crystal & system & theory & remark & P 2p3/2 core ionization energy (relative to the vacuum level of the surface with no adsorbate, calibrated using one experimental peak) [eV] \\
\hline
(0001)-oriented α-Al$_{2}$O$_{3}$ with its surface hydroxylated to 15.3 bridging OH per nm² & P atom (in Cl2P; bonded to 2 Cl, and to O of the surface) of reacted PCl3 (split into Cl2P (on O) and HCl (with H from the slab, with no bond to the surface)), coverage 0.73 × 10¹⁴ cm⁻² & HSE06 ΔSCF on r2SCAN+rVV10 geometries & its lab check passed, but had no case like this; other products may be lower & 137.34 \\